Simulation summary

DFT (PBEsol) predicts that W2CrMoO12 (Imm2) has an atomic volume of 13.6 Å³ per atom.